The reaction O-Hf(C5H5)(NMe2)2* + H2O → O-Hf(C5H5)(NMe2)(OH)* + HNMe2 (co-reactant's ligand exchange; following O-H* + HfCp(NMe2)3 → O-Hf(C5H5)(NMe2)2* + HNMe2; the grafted Hf is bonded to one O and one OH of the surface) on amorphous HfO2 with 6.7×10¹⁴ OH/cm² (surface cell area 1.19 nm²) was studied in RPBE//r2SCAN+rVV10 (remark: r2SCAN+rVV10 missed its lab check on barriers; a higher saddle may lie on the way; one patch of a glass that a learned potential made; the barrier may be largely the molecule's release from another site), where its activation barrier (from the adsorbed state) equals 0.42 eV, its transition-state energy (relative to the separated reactants) equals 0.15 eV and its reverse barrier (from the adsorbed products) equals 1.47 eV.